Calculations on Pd3LaP2 (C2/m) with r²SCAN yield a formation energy from the elements of -1.00 eV per atom. With r2SCANh, we obtain for Mg16Sn15RuO48 (R3) a formation energy from the elements of -2.28 eV per atom. With r²SCAN, we obtain for NdFe2SiC (Cmcm) a formation energy from the elements of -0.35 eV per atom. With r²SCAN, we obtain for TaTe5 (Cmcm) a formation energy from the elements of -0.19 eV per atom. With r²SCAN, we obtain for HfTi2 (P6/mmm) a formation energy from the elements of -0.02 eV per atom. With r²SCAN, we obtain for CaTi7Co16Ge8 (Fm-3m) a formation energy from the elements of -0.42 eV per atom. With r²SCAN, we obtain for ZrZn3 (Pm-3m) (no spin) a formation energy from the elements of -0.28 eV per atom. With r²SCAN, we obtain for La3GaTe2 (Fddd) a formation energy from the elements of -1.46 eV per atom. With r²SCAN, we obtain for Ag3RbGe2 (Pmmn) a formation energy from the elements of 0.08 eV per atom. Calculations on ZrHf3N2 (Pm) with r²SCAN yield a formation energy from the elements of -1.38 eV per atom. With r2SCAN+rVV10, we obtain for LiBeAs (P4/nmm) a formation energy from the elements of -0.58 eV per atom. Calculations on CaLaFeMoO6 (Pc) with r2SCAN+U yield a formation energy from the elements of -2.73 eV per atom.